Calculated properties

1. AgLa₄C (C2/c, No. 15): DFT (r2SCAN) volume-normalized absorption cross section of a small nanosphere in water (400–700 nm) 23 μm²/μm³, volume-normalized absorption cross section of a small nanosphere in water (700–1350 nm) 6.3 μm²/μm³
2. Zn₄AgMg (F4̄3m, No. 216): DFT (r2SCAN) volume-normalized absorption cross section of a small nanosphere in water (400–700 nm) 7.7 μm²/μm³, volume-normalized absorption cross section of a small nanosphere in water (700–1350 nm) 3.0 μm²/μm³
3. Sr3Au4Al4 (I-43m): DFT (r2SCAN) volume-normalized absorption cross section of a small nanosphere in water (400–700 nm) 23 μm²/μm³, volume-normalized absorption cross section of a small nanosphere in water (700–1350 nm) 5.5 μm²/μm³
4. CuRh₂Zr₃ (Cmmm, No. 65): DFT (r2SCAN) volume-normalized absorption cross section of a small nanosphere in water (400–700 nm) 20 μm²/μm³, volume-normalized absorption cross section of a small nanosphere in water (700–1350 nm) 4.5 μm²/μm³
5. Pt₃Rh₄Ru₂ (C2/m, No. 12): DFT (r2SCAN) volume-normalized absorption cross section of a small nanosphere in water (400–700 nm) 6.6 μm²/μm³, volume-normalized absorption cross section of a small nanosphere in water (700–1350 nm) 1.5 μm²/μm³
6. Ga₃Au₄PdBa₂ (P4̄m2, No. 115): DFT (r2SCAN) volume-normalized absorption cross section of a small nanosphere in water (400–700 nm) 25 μm²/μm³, volume-normalized absorption cross section of a small nanosphere in water (700–1350 nm) 5.7 μm²/μm³
7. PdCo₄S₈ (C2/m, No. 12): DFT (r2SCAN) volume-normalized absorption cross section of a small nanosphere in water (400–700 nm) 16 μm²/μm³, volume-normalized absorption cross section of a small nanosphere in water (700–1350 nm) 6.3 μm²/μm³
8. LuGe2 (Cmcm): DFT (r2SCAN) volume-normalized absorption cross section of a small nanosphere in water (400–700 nm) 19 μm²/μm³, volume-normalized absorption cross section of a small nanosphere in water (700–1350 nm) 4.9 μm²/μm³
9. Ca2PdZn5 (Cmcm): DFT (r2SCAN) volume-normalized absorption cross section of a small nanosphere in water (400–700 nm) 19 μm²/μm³, volume-normalized absorption cross section of a small nanosphere in water (700–1350 nm) 3.3 μm²/μm³
10. EuNbO3 (Imma): DFT (r2SCAN) volume-normalized absorption cross section of a small nanosphere in water (400–700 nm) 27 μm²/μm³, volume-normalized absorption cross section of a small nanosphere in water (700–1350 nm) 24 μm²/μm³
11. Bi₄YLa₂Ca (P2/m, No. 10): r2SCAN+rVV10 volume-normalized absorption cross section of a small nanosphere in water (400–700 nm) 13 μm²/μm³, volume-normalized absorption cross section of a small nanosphere in water (700–1350 nm) 8.9 μm²/μm³
12. In₂RhCa₈ (C2/m, No. 12): DFT (r2SCAN) volume-normalized absorption cross section of a small nanosphere in water (400–700 nm) 31 μm²/μm³, volume-normalized absorption cross section of a small nanosphere in water (700–1350 nm) 6.4 μm²/μm³
13. Al₃Ru₄Mn (Pmmm, No. 47): DFT (r2SCAN) volume-normalized absorption cross section of a small nanosphere in water (400–700 nm) 16 μm²/μm³, volume-normalized absorption cross section of a small nanosphere in water (700–1350 nm) 5.3 μm²/μm³
14. GaIrMg₂Sr (P4/mmm, No. 123): DFT (r2SCAN) volume-normalized absorption cross section of a small nanosphere in water (400–700 nm) 12 μm²/μm³, volume-normalized absorption cross section of a small nanosphere in water (700–1350 nm) 6.2 μm²/μm³
15. Pd₂NiMg₄ (R3̄m, No. 166): DFT (r2SCAN) volume-normalized absorption cross section of a small nanosphere in water (400–700 nm) 25 μm²/μm³, volume-normalized absorption cross section of a small nanosphere in water (700–1350 nm) 4.1 μm²/μm³
16. GaMg₂Ba₂ (C2/c, No. 15): DFT (r2SCAN) volume-normalized absorption cross section of a small nanosphere in water (400–700 nm) 21 μm²/μm³, volume-normalized absorption cross section of a small nanosphere in water (700–1350 nm) 5.6 μm²/μm³